Within r2SCAN meta-GGA, SrAu<sub>2</sub> (space group Imma) is found to have a surface energy for the energetically favored orientation and termination of 0.63 J m-2.